First-principles data

- Mg2Zn2SeTe3 [#8]: DFT-PBEsol E_form -0.67 eV/atom
- LiGaS2 [I-42d]: HISS+SOC calculated electronic band gap 4.86 eV; vs measured: LiGaS2 (Pna21): band gap = 4.15 eV
- KNaMg2Si4O10F2 [#12]: DFT-HSE06 E_form -2.95 eV/atom
- Si4GeSn3 [P2], -1.2% uniaxial strain along [001]: HSE12s mean atomic volume 25.3 Å³/atom
- SrCaMg4Si2Sn2 [Amm2]: DFT (LDA) (remark: doubtful: it includes the strain energy of another functional's geometry) E_form -0.38 eV/atom
- BaMg2In2 [I4/mmm]: PET-MAD-S 1.6 (machine-learned potential) (remark: without LO-TO splitting) highest Γ-point phonon frequency 204 cm^-1
- intermetallic WAg5 [#155]: MACE-MPA-0 (machine-learned potential) shear modulus (VRH average) 43.72 GPa, Young's modulus (Voigt–Reuss–Hill average) 116.3 GPa, C11 188.7 GPa, C12 87.97 GPa, C13 72.20 GPa, C33 185.7 GPa
- Hg3S2Te [#186]: DFT-r2SCAN (remark: without LO-TO splitting) highest Γ-point phonon frequency 269 cm^-1
- Cu2CdSiSeTe3 [#8]: DFT-PBEsol (remark: doubtful: the gap is so narrow that the bands may be inverted) average electron effective mass 0.05 m0
- LiY4Zn2Al [R-3m]: HISS calculated electronic band gap 0.00 eV
- intermetallic Sr2Rh [#225]: DFT-PBEsol calculated electronic band gap 0.00 eV
- intermetallic Ti4Mo3Rh [#47]: r2SCAN+rVV10 mean atomic volume 15.2 Å³/atom